DFT results

crystal & space group & method & remark & energy of mixing from HgS and ZnS in the P3221 structure [meV/atom] \\
\hline
HgZn$_2$S$_3$ & P1, #1 & rVV10 & doubtful: the cell and its end members may not have kept one structure & 38.21 \\